DFT results

CuTe (001)/hexagonal BN (0001) was studied in r2SCAN+rVV10, where its shortest film–substrate distance equals 3.59 Å and its dipole potential step across the interface equals 0.200 eV.

MgB2 (10-11)/cubic ZnS (110) was studied in r2SCAN+rVV10, where its shortest film–substrate distance equals 1.97 Å and its dipole potential step across the interface equals -1.11 eV.